1. ordered AlAs₀.₇₅P₀.₂₅ in P4̄3m: DFT-PBE density ρ 3.306 g cm⁻³, average distance from each atom to its closest neighbor 2.434 Å, lattice parameter a 5.674 Å, average distance from As to its 4 nearest neighbors 2.472 Å, average distance from P to its 4 nearest neighbors 2.411 Å
2. HfZrGe2O8 in I-4m2: DFT-PBE density ρ 6.279 g cm⁻³, average distance from each atom to its closest neighbor 1.826 Å, lattice parameter a 6.744 Å, unit cell dimension c 6.314 Å, average distance from Ge to its 4 nearest neighbors 1.764 Å
3. V₄Fe₄Bi₃As in P4̄3m: DFT-r2SCAN density ρ 9.671 g cm⁻³, average distance from each atom to its closest neighbor 2.474 Å, lattice parameter a 5.788 Å, average distance from As to its 4 nearest neighbors 2.407 Å, average distance from Bi to its 4 nearest neighbors 2.541 Å
4. ordered NaBr₀.₇₅Cl₀.₂₅ in Pm3̄m: DFT-PBEsol density ρ 3.054 g cm⁻³, average distance from each atom to its closest neighbor 2.922 Å, lattice parameter a 5.844 Å, average distance from Br to its 6 nearest neighbors 2.922 Å, average distance from Cl to its 6 nearest neighbors 2.922 Å
5. Sc4PdPtCd2Zn4 in Cm: DFT-PBEsol density ρ 7.726 g cm⁻³, average distance from each atom to its closest neighbor 2.692 Å, lattice parameter a 8.964 Å, lattice parameter b 5.346 Å, unit cell dimension c 8.680 Å, lattice angle β of the conventional cell 90.12 deg
6. ordered Zn₀.₂₅Cd₀.₇₅S in P4̄3m: DFT-PBEsol density ρ 4.735 g cm⁻³, average distance from each atom to its closest neighbor 2.408 Å, lattice parameter a 5.710 Å, average distance from Cd to its 4 nearest neighbors 2.520 Å, average distance from Zn to its 4 nearest neighbors 2.340 Å
7. Sr₂HfZrO₆ in I4/m: DFT-PBEsol density ρ 6.609 g cm⁻³, average distance from each atom to its closest neighbor 2.173 Å, lattice parameter a 5.726 Å, unit cell dimension c 8.291 Å, average distance from Hf to its 6 nearest neighbors 2.066 Å, average distance from Zr to its 6 nearest neighbors 2.086 Å
8. Sn5GeSi2 in Cm: DFT-PBE density ρ 4.909 g cm⁻³, average distance from each atom to its closest neighbor 2.667 Å, lattice parameter a 14.66 Å, lattice parameter b 4.416 Å, unit cell dimension c 7.663 Å, lattice angle β of the conventional cell 99.98 deg
9. Cs2H4AsPO8 in Pm: DFT-PBE density ρ 3.247 g cm⁻³, average distance from each atom to its closest neighbor 1.492 Å, lattice parameter a 5.077 Å, lattice parameter b 6.547 Å, unit cell dimension c 8.102 Å, lattice angle β of the conventional cell 106.9 deg
10. ZrW₂N₃ in Cmc2₁: DFT-r2SCAN density ρ 12.83 g cm⁻³, average distance from each atom to its closest neighbor 2.189 Å, lattice parameter a 2.951 Å, lattice parameter b 15.04 Å, unit cell dimension c 5.845 Å, average distance from W to its 6 nearest neighbors 2.228 Å
11. NaH₄PO₅ in P2₁/m: DFT-PBEsol density ρ 2.182 g cm⁻³, average distance from each atom to its closest neighbor 1.276 Å, lattice parameter a 5.368 Å, lattice parameter b 6.899 Å, unit cell dimension c 5.682 Å, lattice angle β of the conventional cell 93.48 deg [measured: NaH4PO5 (Pna21): density = 2.04 g/cm³ (given as specific gravity)]
12. TiTaO₄ in Pmma: DFT-PBEsol density ρ 4.595 g cm⁻³, average distance from each atom to its closest neighbor 1.879 Å, lattice parameter a 3.921 Å, lattice parameter b 6.380 Å, unit cell dimension c 8.459 Å, average distance from Ta to its 5 nearest neighbors 1.957 Å
13. AsP₂N₅ in Cm: DFT-PBEsol density ρ 4.244 g cm⁻³, average distance from each atom to its closest neighbor 1.691 Å, lattice parameter a 13.96 Å, lattice parameter b 2.705 Å, unit cell dimension c 4.532 Å, lattice angle β of the conventional cell 108.9 deg
14. Ge₇C in P4̄3m: DFT-PBE density ρ 5.250 g cm⁻³, average distance from each atom to its closest neighbor 2.256 Å, lattice parameter a 5.481 Å, average distance from C to its 4 nearest neighbors 2.131 Å, average distance from Ge to its 4 nearest neighbors 2.417 Å
15. Cs₂SnBrClI₄ in I4mm: DFT-PBEsol density ρ 4.620 g cm⁻³, average distance from each atom to its closest neighbor 2.999 Å, lattice parameter a 8.052 Å, unit cell dimension c 11.17 Å, average nearest-neighbor distance for bromine atoms 2.653 Å, average nearest-neighbor distance for chlorine atoms 2.478 Å
16. MgZn2CdO4 in Pm: DFT-r2SCAN density ρ 5.103 g cm⁻³, average distance from each atom to its closest neighbor 1.980 Å, lattice parameter a 5.656 Å, lattice parameter b 3.322 Å, unit cell dimension c 5.750 Å, lattice angle β of the conventional cell 93.06 deg
17. Li4AgAuF10 in Amm2: DFT-PBE density ρ 3.618 g cm⁻³, average distance from each atom to its closest neighbor 1.889 Å, lattice parameter a 9.744 Å, lattice parameter b 4.722 Å, unit cell dimension c 10.43 Å, average distance from Ag to its 4 nearest neighbors 1.966 Å
18. InGa2AlO6 in R3: DFT-PBEsol density ρ 6.168 g cm⁻³, average distance from each atom to its closest neighbor 1.937 Å, lattice parameter a 5.078 Å, unit cell dimension c 13.64 Å, average distance from Ga to its 6 nearest neighbors 2.022 Å, average distance from In to its 6 nearest neighbors 2.174 Å
19. Cd₂Zn₈Te₅SSe₄ in Pm: DFT (LDA) density ρ 5.735 g cm⁻³, average distance from each atom to its closest neighbor 2.464 Å, lattice parameter a 7.147 Å, lattice parameter b 4.142 Å, unit cell dimension c 17.12 Å, lattice angle β of the conventional cell 97.99 deg
20. Al₂InGaTe₄ in I222: DFT-PBEsol density ρ 5.674 g cm⁻³, average distance from each atom to its closest neighbor 2.811 Å, lattice parameter a 6.604 Å, lattice parameter b 8.141 Å, unit cell dimension c 8.153 Å, average distance from In to its 4 nearest neighbors 3.359 Å
21. BeCd₅ in R32: DFT-PBEsol density ρ 8.358 g cm⁻³, average distance from each atom to its closest neighbor 2.875 Å, lattice parameter a 5.361 Å, unit cell dimension c 13.68 Å, average distance from Be to its 12 nearest neighbors 2.977 Å, average distance from Cd to its 12 nearest neighbors 3.004 Å
22. Sb₄Se₃Te₂S in Cm: PBE+D3(BJ) density ρ 6.086 g cm⁻³, average distance from each atom to its closest neighbor 2.813 Å, lattice parameter a 19.36 Å, lattice parameter b 4.085 Å, unit cell dimension c 7.040 Å, lattice angle β of the conventional cell 97.70 deg
23. ordered Ge₀.₅Sn₀.₅O₂ in C2: DFT-PBEsol density ρ 3.806 g cm⁻³, average distance from each atom to its closest neighbor 1.835 Å, lattice parameter a 9.129 Å, lattice parameter b 5.309 Å, unit cell dimension c 9.195 Å, lattice angle β of the conventional cell 91.39 deg
24. In₈AlGaSb₁₀ in Cm: DFT-r2SCAN density ρ 5.466 g cm⁻³, average distance from each atom to its closest neighbor 2.768 Å, lattice parameter a 7.929 Å, lattice parameter b 22.88 Å, unit cell dimension c 7.929 Å, lattice angle β of the conventional cell 109.4 deg
25. B₄N₂AsP in Pm: DFT-PBEsol density ρ 4.004 g cm⁻³, average distance from each atom to its closest neighbor 1.695 Å, average distance from P to its 4 nearest neighbors 1.893 Å, average distance from As to its 4 nearest neighbors 1.950 Å
26. ordered Sc₀.₇₅Al₀.₂₅N in Pm3̄m: DFT-PBEsol density ρ 4.263 g cm⁻³, average distance from each atom to its closest neighbor 2.197 Å, lattice parameter a 4.395 Å, average distance from Sc to its 6 nearest neighbors 2.197 Å, average distance from Al to its 6 nearest neighbors 2.197 Å
27. Fe3NiSbAs7 in Pm: DFT-PBE density ρ 7.434 g cm⁻³, average distance from each atom to its closest neighbor 2.367 Å, lattice parameter a 5.320 Å, lattice parameter b 3.029 Å, unit cell dimension c 12.10 Å, lattice angle β of the conventional cell 90.63 deg
28. YScAlInN4 in Pmm2: DFT-PBEsol density ρ 5.821 g cm⁻³, average distance from each atom to its closest neighbor 2.202 Å, lattice parameter a 3.234 Å, lattice parameter b 4.594 Å, unit cell dimension c 6.369 Å, average distance from In to its 6 nearest neighbors 2.269 Å
29. ZnCdGeSiO6 in R3: DFT-PBEsol density ρ 6.084 g cm⁻³, average distance from each atom to its closest neighbor 1.869 Å, lattice parameter a 4.961 Å, unit cell dimension c 14.38 Å, average distance from Zn to its 3 nearest neighbors 1.998 Å, average distance from Cd to its 3 nearest neighbors 2.162 Å
30. ordered PdSe₁.₂₅S₀.₇₅ in R3: DFT-PBE density ρ 6.512 g cm⁻³, average distance from each atom to its closest neighbor 2.380 Å, lattice parameter a 8.714 Å, unit cell dimension c 10.66 Å, average distance from Se to its 4 nearest neighbors 2.541 Å, average distance from S to its 4 nearest neighbors 2.481 Å
31. TaMo3Ge4Si4 in I4mm: DFT-PBE density ρ 8.173 g cm⁻³, average distance from each atom to its closest neighbor 2.659 Å, lattice parameter a 4.657 Å, unit cell dimension c 16.33 Å, average distance from Ta to its 10 nearest neighbors 2.707 Å, average distance from Mo to its 10 nearest neighbors 2.694 Å
32. CdZn₂O₃ in Cm: DFT-PBE density ρ 5.869 g cm⁻³, average distance from each atom to its closest neighbor 2.027 Å, lattice parameter a 12.51 Å, lattice parameter b 3.377 Å, unit cell dimension c 8.088 Å, lattice angle β of the conventional cell 105.3 deg